Q: What does ωB97X-D3(BJ) give for gaseous Cu(OAc)2 (name: bis(acetato)copper)?
A: The q_Hirshfeld(Cu) is 0.68 e, the Hirshfeld charge on each acetato ligand is -0.34 e, the Hirshfeld ρ_s(Cu) is 0.67 and the Hirshfeld spin population on each acetato ligand is 0.16.

Q: What does ωB97X-D3(BJ) give for gaseous CuClBr (name: bromochlorocopper)?
A: The q_Hirshfeld(Cu) is 0.50 e, the q_Hirshfeld(Cl) is -0.29 e, the q_Hirshfeld(Br) is -0.21 e, the Hirshfeld ρ_s(Cu) is 0.52, the Hirshfeld ρ_s(Cl) is 0.20 and the Hirshfeld ρ_s(Br) is 0.28.